Formula	Space group	Case	Method	Result
ThTeF<sub>2</sub>	Pmmn, no. 59	-	SCAN	computed band-gap energy 1.6 eV
SnTaVS<sub>6</sub>	P-31c, no. 163	-	TM	total magnetic moment per atom 0.1 μ_B/atom
PbLaBiZrO6	R3	-	PBEsol	lowest photon energy hν with α ≥ 10 μm⁻¹ 3.308 eV; spectral reflectance at 589 nm 20.55 %; index of refraction at 589 nm 2.658; extinction coefficient k at 589 nm 0.000; index of refraction at 193 nm 2.019; extinction coefficient k at 193 nm 1.863
AgPbSeF	P4/nmm, no. 129	biaxially strained by -2% in the (001) plane	PBEsol	reciprocal of the direction-averaged inverse hole effective mass 0.725 mₑ; energy difference ΔE with respect to the unstrained lattice 4.425 meV atom⁻¹; average in-plane stress (σ<sub>xx</sub> + σ<sub>yy</sub>)/2 (tensile > 0) -1.836 GPa